Computed values

Within a collision-limit estimate on PBE0-D3(BJ), the gas-phase reaction SiMe2(NH2)2 → SiMe(NH2)2 + Me (remark: not checked against measurements) is found to have a log10 of an upper bound on the high-pressure rate constant in s⁻¹ at 200 °C of -22.1, a log10 of an upper bound on the high-pressure rate constant in s⁻¹ at 300 °C of -14.9 and a log10 of an upper bound on the high-pressure rate constant in s⁻¹ at 400 °C of -9.9.
Within CCSD(T)//ωB97X-D3(BJ), the gas-phase dissociative electron attachment e⁻ + ZnMe(NMe2) → ZnMe + NMe2⁻ (remark: not checked against measurements) is found to have a 0 K thermochemical limit for the reaction of 2.68 eV.